DD-RSH-CAM gives Ta on C's site in 3C-SiC (F-43m) a distance from the Ta atom to its nearest neighbour, C (charge +3) of 2.10 Å, a displacement of the Ta atom from the lattice site (charge +3) of 1.37 Å, a distance from the Ta atom to its nearest neighbour, Si (charge +1) of 2.30 Å, a displacement of the Ta atom from the lattice site (charge +1) of 0.99 Å, a distance from the Ta atom to its nearest neighbour, C (charge 0) of 2.28 Å and a displacement of the Ta atom from the lattice site (charge 0) of 1.06 Å.